Relaxed structures from a DFT study of Ru substituting for Si at the coincidence interface of C54 TiSi2(001) with Si-terminated 3C-SiC(111)

They can include metastable forms and reference structures, such as a clean host or a free molecule. Learned potentials proposed many of the starting structures, and made any amorphous part.

A periodic cell (C28RuSi69Ti21), relaxed in r2SCAN with the first 23 atoms held:
119
Lattice="7.1153 4.1324 0 -7.1577 4.1324 0 -0.29 -1.2874 25.1803" pbc="T T T"
Si -1.06 2.913 21.237
Si 0.956 5.28 21.221
Si -0.024 -0.039 21.256
Si 2.013 2.316 21.264
Si -4.133 3.515 21.3
Si 4.022 4.667 21.301
Si -2.12 5.855 21.264
C 3.356 1.147 21.791
C 0.277 1.771 21.862
C -2.76 2.281 21.937
C -5.852 2.922 21.937
C 5.426 3.492 21.93
C 2.333 4.121 21.936
C -0.731 4.649 21.858
Ti -1.344 1.059 23.666
Si -1.376 4.418 23.725
Si 1.046 -0.406 23.824
Si 0.933 2.021 23.757
Si 5.71 2.688 23.832
Si -3.173 2.805 23.844
Si 2.775 3.618 23.831
Ti 0.907 5.341 23.764
Ti 3.352 1.139 23.972
Ti 0.059 4.483 0.618
Si -2.323 2.992 0.736
Ti -4.611 4.458 0.74
Ti 4.743 4.499 0.733
Si 0.119 1.746 0.773
Si 2.475 5.954 0.754
Si 0.005 7.219 0.797
Si 2.39 3.061 0.889
Si -2.273 5.909 0.89
Ti 0.098 0.347 2.91
Si -2.235 1.722 2.906
Si 2.484 1.709 2.917
Si -4.731 3.095 2.911
Si 0.037 3.095 2.858
Si 4.817 3.117 2.919
Ti -2.302 4.443 2.903
Ti 2.445 4.508 2.916
Si 0.106 5.853 2.865
Si -1.129 1.002 5.016
Ti -3.483 2.402 5.019
Ti 1.262 2.407 5.022
Si -5.846 3.787 5.033
Si -1.076 3.816 5.031
Si 3.662 3.787 5.039
Si -3.519 5.149 5.033
Si 1.218 5.134 5.049
Ti -1.123 6.524 5.021
Si 1.262 0.994 7.142
Ti -1.103 2.397 7.119
Si -3.454 3.794 7.135
Si 6.058 3.792 7.125
Si 3.597 5.141 7.133
Ti 3.648 2.398 7.175
Si 1.297 3.802 7.173
Si -1.161 5.143 7.189
Ti 1.265 6.532 7.172
Si 0.159 1.766 9.222
Si -2.305 3.048 9.235
Ti 4.815 4.444 9.215
Ti 0.081 4.445 9.325
Ti -4.645 4.475 9.27
Si 2.511 5.848 9.32
Si -0.045 7.163 9.268
Si 2.453 3.093 9.37
Si -2.293 5.929 9.372
Ru 0.181 0.321 11.175
Si -2.333 1.664 11.288
Si 2.461 1.762 11.431
Si 0.044 2.962 11.421
Si -4.687 3.147 11.446
Ti -2.289 4.411 11.395
Si 0.159 5.89 11.459
Ti 2.396 4.459 11.589
Ti 5.094 3.154 11.743
Si 0.025 0.007 13.613
Si 2.032 2.3 13.745
Si -1.001 2.968 13.72
Si 4.053 4.735 13.719
Si -4.134 3.503 13.765
Si 0.901 5.344 13.763
Si -2.127 5.756 13.771
C 5.397 3.484 14.251
C 2.324 4.13 14.269
C 0.32 1.754 14.36
C -2.724 2.35 14.352
C -5.835 2.942 14.398
C -0.723 4.688 14.444
C -3.815 5.259 14.449
Si 0.309 1.738 16.246
Si -2.749 2.334 16.247
Si 5.39 3.501 16.193
Si 2.325 4.112 16.218
Si -5.83 2.931 16.263
Si -0.735 4.688 16.296
Si -3.807 5.271 16.297
C -1.396 1.135 16.841
C 3.691 2.932 16.842
C 1.657 0.557 16.902
C -4.456 1.736 16.854
C 0.638 3.511 16.868
C -2.436 4.094 16.898
C -0.413 6.47 16.868
Si -1.4 1.135 18.743
Si 3.694 2.922 18.749
Si 0.631 3.499 18.75
Si 1.666 0.557 18.778
Si -4.448 1.731 18.752
Si -2.442 4.093 18.773
Si -0.415 6.472 18.75
C -0.034 -0.03 19.378
C 1.99 2.343 19.37
C -1.081 2.904 19.357
C -4.136 3.483 19.394
C 4.027 4.679 19.394
C 0.96 5.28 19.36
C -2.096 5.876 19.367

A periodic cell (C28RuSi69Ti21), relaxed in r2SCAN with the first 23 atoms held:
119
Lattice="7.1153 4.1324 0 -7.1577 4.1324 0 -0.29 -1.2874 25.1803" pbc="T T T"
Si -1.06 2.913 21.237
Si 0.956 5.28 21.221
Si -0.024 -0.039 21.256
Si 2.013 2.316 21.264
Si -4.133 3.515 21.3
Si 4.022 4.667 21.301
Si -2.12 5.855 21.264
C 3.356 1.147 21.791
C 0.277 1.771 21.862
C -2.76 2.281 21.937
C -5.852 2.922 21.937
C 5.426 3.492 21.93
C 2.333 4.121 21.936
C -0.731 4.649 21.858
Ti -1.344 1.059 23.666
Si -1.376 4.418 23.725
Si 1.046 -0.406 23.824
Si 0.933 2.021 23.757
Si 5.71 2.688 23.832
Si -3.173 2.805 23.844
Si 2.775 3.618 23.831
Ti 0.907 5.341 23.764
Ti 3.352 1.139 23.972
Ti 0.092 4.544 0.611
Si -2.293 3.048 0.735
Ti -4.582 4.511 0.73
Ti 4.767 4.556 0.721
Si 2.504 6.008 0.741
Si 0.138 1.8 0.759
Si 0.028 7.282 0.785
Si 2.415 3.117 0.882
Si -2.249 5.965 0.877
Si 0.063 3.174 2.837
Si 0.128 5.931 2.848
Ti 0.122 0.421 2.894
Si -2.213 1.794 2.889
Si 2.509 1.781 2.899
Si -4.717 3.168 2.9
Si 4.84 3.193 2.897
Ti -2.284 4.52 2.886
Ti 2.464 4.584 2.898
Si -1.081 1.134 4.992
Ti -3.435 2.546 4.998
Ti 1.31 2.53 4.99
Si -5.783 3.925 5.032
Si -1.025 3.945 4.984
Si 3.705 3.92 5.006
Si -3.481 5.272 5.02
Si 1.269 5.292 5.026
Ti -1.076 6.661 4.99
Ti 3.716 2.546 7.144
Ti -1.051 2.561 7.074
Si 1.321 3.92 7.104
Si -3.418 3.951 7.149
Si 6.116 3.958 7.101
Si -1.112 5.275 7.111
Si 3.655 5.297 7.089
Si 1.298 1.163 7.155
Ti 1.271 6.687 7.206
Si 0.061 1.794 9.207
Si -2.21 3.192 9.229
Si 2.459 3.325 9.213
Ti 0.167 4.632 9.22
Ti 4.85 4.586 9.181
Si -2.145 6.051 9.283
Si 2.62 6.058 9.251
Ti -4.597 4.668 9.368
Si 0.018 7.538 9.383
Ru 1.14 2.636 11.171
Si -1.432 1.882 11.325
Si 3.444 2.176 11.255
Ti -1.876 4.502 11.339
Ti 3 4.701 11.348
Si 0.876 0.251 11.472
Si -4.167 3.166 11.461
Si 0.539 5.413 11.551
Ti 5.633 3.249 11.75
Si 1.922 2.308 13.638
Si -1.098 2.811 13.739
Si 4.047 4.65 13.729
Si -2.115 5.729 13.734
Si 0.069 -0.105 13.803
Si -4.115 3.438 13.79
Si 0.969 5.229 13.819
C 5.427 3.416 14.282
C 0.282 1.67 14.39
C -2.759 2.261 14.425
C 2.333 4.037 14.371
C -0.732 4.584 14.395
C -3.847 5.242 14.352
C -5.791 2.84 14.454
Si 5.399 3.445 16.222
Si -3.818 5.24 16.244
Si 0.297 1.683 16.27
Si -2.764 2.271 16.283
Si -5.81 2.859 16.306
Si 2.333 4.045 16.257
Si -0.746 4.617 16.274
C 1.662 0.51 16.897
C -1.401 1.081 16.872
C -4.453 1.674 16.907
C 3.701 2.874 16.859
C 0.628 3.456 16.88
C -2.453 4.056 16.881
C -0.408 6.404 16.87
Si 1.671 0.529 18.776
Si -1.402 1.102 18.758
Si -4.447 1.697 18.778
Si 3.697 2.886 18.757
Si 0.623 3.469 18.755
Si -2.449 4.071 18.764
Si -0.415 6.434 18.753
C -0.03 -0.058 19.378
C 1.987 2.317 19.372
C -1.089 2.881 19.359
C -4.135 3.46 19.401
C 4.028 4.647 19.408
C 0.958 5.251 19.37
C -2.095 5.848 19.374

A periodic cell (C28RuSi69Ti21), relaxed in r2SCAN with the first 23 atoms held:
119
Lattice="7.1153 4.1324 0 -7.1577 4.1324 0 -0.29 -1.2874 25.1803" pbc="T T T"
Si -1.06 2.913 21.237
Si 0.956 5.28 21.221
Si -0.024 -0.039 21.256
Si 2.013 2.316 21.264
Si -4.133 3.515 21.3
Si 4.022 4.667 21.301
Si -2.12 5.855 21.264
C 3.356 1.147 21.791
C 0.277 1.771 21.862
C -2.76 2.281 21.937
C -5.852 2.922 21.937
C 5.426 3.492 21.93
C 2.333 4.121 21.936
C -0.731 4.649 21.858
Ti -1.344 1.059 23.666
Si -1.376 4.418 23.725
Si 1.046 -0.406 23.824
Si 0.933 2.021 23.757
Si 5.71 2.688 23.832
Si -3.173 2.805 23.844
Si 2.775 3.618 23.831
Ti 0.907 5.341 23.764
Ti 3.352 1.139 23.972
Ti 0.029 4.461 0.622
Si -2.352 2.977 0.735
Ti 4.717 4.485 0.73
Si 0.092 1.729 0.783
Ti -4.639 4.447 0.752
Si 2.449 5.94 0.76
Si -0.021 7.207 0.791
Si 2.364 3.046 0.891
Si -2.3 5.894 0.893
Ti 0.028 0.323 2.916
Si -2.309 1.706 2.905
Si 2.401 1.704 2.937
Si -4.819 3.081 2.925
Si -0.024 3.075 2.87
Si 4.741 3.103 2.912
Ti -2.38 4.428 2.907
Ti 2.374 4.494 2.918
Si 0.036 5.838 2.863
Si -1.222 0.973 5.003
Ti -3.571 2.375 5.019
Si 3.568 3.745 5.038
Si -1.173 3.78 5.018
Si 1.132 5.128 5.04
Ti -1.214 6.495 5.009
Ti 1.163 2.367 5.072
Si -5.916 3.789 5.087
Si -3.629 5.119 5.053
Ti -1.195 2.358 7.1
Si 5.887 3.774 7.097
Si -1.263 5.097 7.136
Si 3.471 5.119 7.105
Ti 3.517 2.354 7.202
Si -3.566 3.76 7.161
Si 1.175 3.8 7.177
Ti 1.109 6.514 7.212
Si 1.048 0.969 7.343
Si -2.392 2.952 9.17
Ti 4.487 4.281 9.199
Si -0.177 7.474 9.232
Ti -0.013 4.525 9.314
Si -2.289 5.828 9.286
Si 2.394 5.837 9.32
Si 1.93 2.815 9.363
Ti -4.68 4.391 9.413
Ru -0.376 1.6 9.915
Si 3.297 2.012 11.22
Ti -2.058 4.25 11.327
Si -2.334 1.532 11.393
Si 0.806 0.202 11.457
Si -4.311 2.94 11.51
Si 0.276 3.174 11.526
Si 0.345 5.735 11.519
Ti 5.552 3.185 11.557
Ti 2.507 4.387 11.6
Si 2.062 2.333 13.622
Si 0.114 -0.009 13.737
Si -0.995 2.977 13.713
Si 4.168 4.755 13.702
Si -2.045 5.78 13.692
Si -4.069 3.493 13.774
Si 0.982 5.335 13.797
C 2.415 4.131 14.245
C 0.365 1.767 14.34
C 5.482 3.487 14.252
C -2.678 2.353 14.402
C -5.759 2.929 14.437
C -0.668 4.697 14.438
C -3.763 5.285 14.355
Si 0.35 1.747 16.238
Si 5.443 3.499 16.203
Si 2.381 4.108 16.202
Si -3.766 5.285 16.24
Si -2.712 2.333 16.265
Si -5.78 2.924 16.291
Si -0.698 4.695 16.286
C -1.352 1.136 16.846
C 3.736 2.93 16.828
C 1.703 0.566 16.884
C -4.415 1.727 16.869
C 0.681 3.516 16.853
C -2.406 4.107 16.882
C -0.37 6.469 16.88
Si -1.373 1.136 18.745
Si 3.717 2.921 18.743
Si 0.655 3.502 18.742
Si 1.694 0.562 18.769
Si -4.425 1.726 18.76
Si -2.423 4.101 18.763
Si -0.392 6.472 18.757
C -1.062 2.909 19.349
C -0.009 -0.028 19.376
C 2.01 2.345 19.364
C -4.116 3.485 19.39
C 4.05 4.677 19.393
C 0.979 5.279 19.362
C -2.078 5.878 19.367

A periodic cell (C28RuSi69Ti21), relaxed in r2SCAN with the first 23 atoms held:
119
Lattice="7.1153 4.1324 0 -7.1577 4.1324 0 -0.29 -1.2874 25.1803" pbc="T T T"
Si -1.06 2.913 21.237
Si 0.956 5.28 21.221
Si -0.024 -0.039 21.256
Si 2.013 2.316 21.264
Si -4.133 3.515 21.3
Si 4.022 4.667 21.301
Si -2.12 5.855 21.264
C 3.356 1.147 21.791
C 0.277 1.771 21.862
C -2.76 2.281 21.937
C -5.852 2.922 21.937
C 5.426 3.492 21.93
C 2.333 4.121 21.936
C -0.731 4.649 21.858
Ti -1.344 1.059 23.666
Si -1.376 4.418 23.725
Si 1.046 -0.406 23.824
Si 0.933 2.021 23.757
Si 5.71 2.688 23.832
Si -3.173 2.805 23.844
Si 2.775 3.618 23.831
Ti 0.907 5.341 23.764
Ti 3.352 1.139 23.972
Ti 0.05 4.478 0.619
Si -2.335 2.987 0.74
Ti -4.62 4.455 0.743
Ti 4.734 4.497 0.734
Si 0.107 1.742 0.775
Si 2.468 5.951 0.757
Si -0.005 7.218 0.797
Si 2.382 3.054 0.888
Si -2.28 5.905 0.892
Ti 0.066 0.345 2.915
Si -2.26 1.718 2.919
Si 2.457 1.707 2.921
Si -4.757 3.09 2.914
Si 0.008 3.089 2.857
Si 4.783 3.113 2.918
Ti -2.333 4.441 2.909
Ti 2.418 4.503 2.914
Si 0.077 5.849 2.865
Si -1.172 0.972 5.043
Ti -3.521 2.404 5.034
Ti 1.235 2.405 5.023
Si -5.886 3.779 5.035
Si -1.113 3.802 5.03
Si 3.639 3.798 5.05
Si 1.188 5.131 5.035
Ti -1.159 6.52 5.018
Si -3.552 5.149 5.053
Si 1.259 0.98 7.136
Ti -1.15 2.384 7.122
Si 3.525 5.15 7.149
Ti 3.612 2.413 7.202
Si 6.068 3.748 7.193
Si -3.533 3.79 7.181
Si 1.242 3.806 7.162
Si -1.195 5.137 7.159
Ti 1.178 6.515 7.177
Si 0.094 1.551 9.148
Si -2.412 2.967 9.226
Ti 4.695 4.425 9.237
Si 2.289 3.039 9.348
Ti -0.031 4.322 9.307
Si -2.192 5.917 9.349
Ti -4.665 4.479 9.397
Si 2.178 5.886 9.456
Ru -0.16 7.302 9.566
Si 3.168 1.992 11.341
Si 0.577 0.447 11.362
Si -2.463 1.609 11.371
Si 0.094 2.903 11.421
Ti -2.157 4.329 11.367
Si 0.13 5.73 11.423
Si -4.395 3.039 11.536
Ti 2.382 4.39 11.651
Ti 5.374 3.315 11.841
Si 0.065 -0.018 13.728
Si 2.049 2.337 13.665
Si -1.005 2.956 13.711
Si 4.089 4.758 13.713
Si 0.927 5.346 13.749
Si -2.098 5.755 13.743
Si -4.116 3.501 13.796
C 0.345 1.752 14.342
C 5.424 3.483 14.252
C 2.354 4.142 14.263
C -2.707 2.356 14.387
C -5.806 2.927 14.434
C -0.697 4.684 14.43
C -3.802 5.28 14.406
Si 0.33 1.74 16.241
Si 5.41 3.5 16.2
Si 2.346 4.112 16.206
Si -2.733 2.333 16.262
Si -5.811 2.922 16.29
Si -0.719 4.688 16.286
Si -3.793 5.282 16.271
C -1.375 1.134 16.843
C 3.708 2.933 16.835
C 1.676 0.56 16.896
C -4.438 1.73 16.866
C 0.656 3.511 16.857
C -2.424 4.102 16.887
C -0.399 6.466 16.875
Si -1.387 1.134 18.744
Si 3.703 2.922 18.746
Si 0.64 3.499 18.744
Si 1.678 0.558 18.776
Si -4.438 1.727 18.758
Si -2.434 4.097 18.768
Si -0.408 6.469 18.755
C -0.024 -0.03 19.377
C 1.998 2.344 19.367
C -1.073 2.906 19.352
C -4.127 3.483 19.392
C 4.038 4.677 19.394
C 0.967 5.278 19.36
C -2.09 5.876 19.368

A periodic cell (C28RuSi69Ti21), relaxed in r2SCAN with the first 23 atoms held:
119
Lattice="7.1153 4.1324 0 -7.1577 4.1324 0 -0.29 -1.2874 25.1803" pbc="T T T"
Si -1.06 2.913 21.237
Si 0.956 5.28 21.221
Si -0.024 -0.039 21.256
Si 2.013 2.316 21.264
Si -4.133 3.515 21.3
Si 4.022 4.667 21.301
Si -2.12 5.855 21.264
C 3.356 1.147 21.791
C 0.277 1.771 21.862
C -2.76 2.281 21.937
C -5.852 2.922 21.937
C 5.426 3.492 21.93
C 2.333 4.121 21.936
C -0.731 4.649 21.858
Ti -1.344 1.059 23.666
Si -1.376 4.418 23.725
Si 1.046 -0.406 23.824
Si 0.933 2.021 23.757
Si 5.71 2.688 23.832
Si -3.173 2.805 23.844
Si 2.775 3.618 23.831
Ti 0.907 5.341 23.764
Ti 3.352 1.139 23.972
Ti 0.041 4.485 0.614
Si -2.343 2.995 0.736
Ti -4.625 4.463 0.741
Ti 4.726 4.506 0.73
Si 0.103 1.75 0.772
Si 2.458 5.955 0.755
Si -0.013 7.227 0.793
Si 2.371 3.07 0.886
Si -2.287 5.917 0.892
Si -0.027 3.104 2.849
Ti 0.035 0.357 2.911
Si -2.298 1.733 2.908
Si 2.428 1.717 2.917
Si -4.788 3.104 2.907
Si 4.751 3.133 2.918
Ti -2.363 4.455 2.903
Ti 2.379 4.519 2.918
Si 0.046 5.867 2.864
Si -1.194 1.039 5.018
Ti -3.551 2.422 5.024
Ti 1.196 2.446 5.005
Si -5.908 3.79 5.031
Si -1.131 3.835 5.032
Si 3.593 3.817 5.043
Si -3.596 5.164 5.033
Ti -1.195 6.538 5.016
Si 1.133 5.165 5.062
Si 1.148 1.032 7.066
Si 5.921 3.816 7.107
Si 3.449 5.168 7.145
Ti -1.233 2.424 7.151
Ti 3.556 2.42 7.193
Si -3.548 3.801 7.154
Si 1.175 3.825 7.188
Si -1.265 5.154 7.19
Ti 1.131 6.569 7.243
Si 0.068 1.69 9.178
Ti -4.843 4.489 9.165
Ti 4.665 4.462 9.199
Si -2.493 3.047 9.329
Si -0.215 7.389 9.329
Si 2.301 3.002 9.412
Ti -0.044 4.394 9.364
Si 2.351 5.845 9.443
Si -2.338 5.948 9.364
Si 0.661 0.31 11.355
Si -2.625 1.554 11.375
Si 3.127 1.746 11.376
Si 0.126 2.793 11.383
Ru -4.287 3.338 11.357
Ti -1.884 4.453 11.441
Si 0.575 5.999 11.485
Ti 5.451 3.221 11.71
Ti 2.354 4.229 11.703
Si 0.069 -0.063 13.738
Si 2.087 2.288 13.705
Si -0.985 2.905 13.733
Si -4.08 3.488 13.708
Si 4.132 4.731 13.716
Si 0.966 5.319 13.773
Si -2.072 5.776 13.764
C 0.374 1.716 14.344
C 5.447 3.473 14.281
C 2.391 4.107 14.256
C -2.686 2.329 14.393
C -5.77 2.908 14.427
C -0.672 4.657 14.415
C -3.76 5.255 14.424
Si 0.349 1.716 16.248
Si 5.427 3.486 16.221
Si 2.37 4.091 16.21
Si -2.714 2.316 16.26
Si -5.786 2.907 16.28
Si -0.702 4.669 16.281
Si -3.767 5.263 16.276
C 3.726 2.917 16.848
C 1.698 0.543 16.898
C -1.357 1.12 16.854
C -4.419 1.713 16.864
C 0.675 3.493 16.852
C -2.402 4.085 16.891
C -0.378 6.449 16.872
Si -1.376 1.126 18.749
Si 0.651 3.489 18.744
Si 1.69 0.548 18.776
Si -4.426 1.717 18.758
Si 3.713 2.913 18.752
Si -2.422 4.087 18.769
Si -0.395 6.458 18.753
C -0.013 -0.04 19.377
C 2.006 2.335 19.368
C -1.063 2.899 19.354
C -4.117 3.475 19.392
C 4.047 4.67 19.397
C 0.977 5.269 19.36
C -2.08 5.868 19.369

A periodic cell (C28RuSi69Ti21), relaxed in r2SCAN with the first 23 atoms held:
119
Lattice="7.1153 4.1324 0 -7.1577 4.1324 0 -0.29 -1.2874 25.1803" pbc="T T T"
Si -1.06 2.913 21.237
Si 0.956 5.28 21.221
Si -0.024 -0.039 21.256
Si 2.013 2.316 21.264
Si -4.133 3.515 21.3
Si 4.022 4.667 21.301
Si -2.12 5.855 21.264
C 3.356 1.147 21.791
C 0.277 1.771 21.862
C -2.76 2.281 21.937
C -5.852 2.922 21.937
C 5.426 3.492 21.93
C 2.333 4.121 21.936
C -0.731 4.649 21.858
Ti -1.344 1.059 23.666
Si -1.376 4.418 23.725
Si 1.046 -0.406 23.824
Si 0.933 2.021 23.757
Si 5.71 2.688 23.832
Si -3.173 2.805 23.844
Si 2.775 3.618 23.831
Ti 0.907 5.341 23.764
Ti 3.352 1.139 23.972
Ti 0.029 4.48 0.622
Si -2.353 2.993 0.74
Ti 4.718 4.505 0.736
Si 0.093 1.748 0.781
Ti -4.639 4.462 0.752
Si 2.448 5.951 0.763
Si -0.022 7.229 0.797
Si 2.361 3.064 0.89
Si -2.3 5.915 0.897
Ti 0.002 0.355 2.922
Si -2.331 1.736 2.927
Si 2.392 1.721 2.929
Si -4.828 3.097 2.923
Si -0.06 3.102 2.861
Si 4.719 3.127 2.922
Ti -2.398 4.455 2.911
Ti 2.346 4.515 2.924
Si 0.011 5.865 2.872
Si -1.243 1.021 5.032
Ti 1.151 2.417 5.029
Si -1.186 3.833 5.038
Si 3.548 3.804 5.047
Ti -1.233 6.546 5.026
Ti -3.596 2.428 5.055
Si -5.942 3.814 5.064
Si -3.639 5.154 5.057
Si 1.1 5.164 5.053
Ti -1.279 2.429 7.149
Si 3.436 5.151 7.145
Si 1.06 1.004 7.179
Ti 3.478 2.43 7.192
Si -3.651 3.823 7.208
Si 1.122 3.801 7.159
Si 5.895 3.825 7.151
Si -1.35 5.172 7.166
Ti 1.057 6.554 7.226
Si -0.122 1.772 9.301
Si -2.459 3.067 9.322
Ti -0.08 4.506 9.276
Ti 4.62 4.479 9.269
Si 2.288 5.811 9.317
Si -2.499 5.931 9.336
Si -0.221 7.277 9.348
Si 2.191 3.046 9.353
Ti -4.891 4.46 9.416
Si 0.458 0.316 11.34
Si 2.877 1.915 11.373
Si -4.042 2.713 11.392
Si 0.002 3.185 11.417
Ti -2.283 4.49 11.412
Ru -1.763 1.584 11.452
Si 0.171 5.678 11.509
Ti 5.336 3.068 11.588
Ti 2.342 4.388 11.609
Si 4.206 4.755 13.614
Si 0.109 -0.048 13.707
Si 2.088 2.292 13.695
Si -0.999 2.871 13.724
Si -4.029 3.474 13.746
Si 0.988 5.296 13.771
Si -2.046 5.768 13.754
C 2.431 4.111 14.216
C 5.485 3.469 14.268
C 0.39 1.724 14.354
C -2.685 2.323 14.419
C -5.739 2.902 14.385
C -0.664 4.639 14.41
C -3.751 5.251 14.411
Si 0.364 1.72 16.244
Si 5.446 3.484 16.201
Si 2.393 4.094 16.187
Si -2.707 2.311 16.274
Si -5.767 2.905 16.264
Si -0.687 4.662 16.272
Si -3.756 5.257 16.273
C 3.741 2.915 16.833
C 0.694 3.495 16.846
C 1.709 0.537 16.892
C -1.343 1.118 16.852
C -4.411 1.71 16.865
C -2.391 4.083 16.893
C -0.358 6.446 16.858
Si -1.367 1.124 18.746
Si 3.721 2.912 18.744
Si 0.662 3.489 18.738
Si -0.384 6.458 18.745
Si 1.698 0.544 18.773
Si -4.422 1.715 18.757
Si -2.413 4.087 18.768
C -0.006 -0.041 19.376
C 2.014 2.333 19.365
C -1.054 2.898 19.352
C -4.109 3.473 19.392
C 4.053 4.669 19.395
C 0.983 5.268 19.361
C -2.071 5.869 19.365

A slab (C28RuSi69Ti21, net moment 0.4 μB), relaxed in r2SCAN with the first 23 atoms held:
119
Lattice="7.1153 4.1324 0 -7.1577 4.1324 0 0 0 36.32" pbc="T T F"
Si 2.013 2.316 14.02
Si -1.06 2.913 13.993
Si 0.956 5.28 13.977
Si -2.12 5.855 14.02
Si -0.066 8.226 14.012
Si -4.133 3.515 14.056
Si 4.022 4.667 14.057
C -3.802 5.279 14.547
C 0.277 1.771 14.618
C -0.731 4.649 14.614
C -2.76 2.281 14.693
C 5.426 3.492 14.686
C 2.333 4.121 14.692
C 1.263 7.054 14.693
Ti -1.344 1.059 16.422
Si 0.933 2.021 16.514
Si -1.376 4.418 16.481
Ti 0.907 5.341 16.52
Si -3.173 2.805 16.6
Si 2.775 3.618 16.587
Si -6.112 3.726 16.58
Si -1.448 6.82 16.588
Ti -3.806 5.271 16.728
Si 2.005 2.318 6.502
Si -1.057 2.916 6.504
Si -4.112 3.499 6.5
Si 4.035 4.677 6.502
Si 0.969 5.273 6.504
Si -2.089 5.854 6.5
Si -0.063 8.226 6.503
C 0.304 1.733 7.103
C -2.753 2.316 7.102
C 5.397 3.494 7.097
C 2.332 4.092 7.099
C -0.728 4.682 7.11
C -3.79 5.271 7.101
C 1.302 7.046 7.101
Si 0.304 1.729 9.001
Si -2.756 2.318 8.999
Si 5.394 3.498 8.995
Si 2.331 4.09 8.997
Si -0.733 4.682 9.002
Si -3.791 5.273 8.999
Si 1.302 7.044 9
C -1.395 1.134 9.616
C 3.695 2.912 9.617
C 0.629 3.503 9.614
C -2.433 4.091 9.619
C -5.487 4.682 9.621
C 2.664 5.857 9.62
C -0.396 6.454 9.614
Si -1.398 1.135 11.506
Si 3.695 2.909 11.511
Si 0.625 3.494 11.501
Si -2.439 4.093 11.512
Si -5.484 4.684 11.516
Si 2.671 5.859 11.511
Si -0.405 6.46 11.501
C 1.986 2.336 12.121
C -1.083 2.905 12.113
C -4.131 3.482 12.143
C 0.964 5.272 12.117
C -2.089 5.87 12.121
C -0.07 8.229 12.126
C 4.029 4.672 12.152
Ti -0.231 3.202 18.561
Si -0.167 0.467 18.714
Si -2.61 1.712 18.678
Ti -4.9 3.179 18.684
Ti 4.454 3.219 18.677
Si 2.181 4.673 18.694
Si -0.288 5.937 18.738
Si 2.099 1.779 18.829
Si -2.562 4.633 18.832
Si -0.262 1.814 20.806
Ti -2.601 3.166 20.847
Si -0.192 4.58 20.815
Ti 2.149 3.231 20.859
Si -4.973 4.566 20.867
Si 4.584 4.579 20.856
Si -2.639 5.97 20.87
Si 2.086 5.951 20.857
Ti -0.246 7.335 20.855
Ti 0.968 1.142 22.977
Si -1.374 2.542 22.976
Si 3.369 2.527 22.989
Si -3.818 3.872 22.981
Si 0.922 3.857 22.993
Si 5.69 3.867 22.973
Ti -1.419 5.259 22.98
Ti 3.334 5.266 22.972
Si 0.973 6.659 22.974
Ti -1.416 1.136 25.084
Si -3.737 2.524 25.094
Si 1.007 2.539 25.138
Si -6.196 3.86 25.091
Si -1.444 3.867 25.141
Si 3.276 3.87 25.104
Ti -3.814 5.265 25.114
Ti 0.953 5.271 25.097
Si -1.417 6.662 25.101
Si -0.129 0.552 27.17
Ti -4.937 3.249 27.205
Ti 4.513 3.208 27.216
Si -0.313 5.888 27.23
Si -2.606 1.772 27.264
Ti -0.189 3.21 27.291
Si -2.569 4.596 27.283
Si 2.178 4.666 27.258
Si 2.22 1.799 27.375
Ru -0.196 7.387 29.036
Si -0.196 1.643 29.381
Ti -2.61 3.078 29.407
Ti 1.973 3.35 29.414
Si 1.935 6.052 29.394
Si 4.754 4.495 29.479
Si -0.319 4.829 29.483
Ti -2.733 5.945 29.503
Si -5.074 4.563 29.561
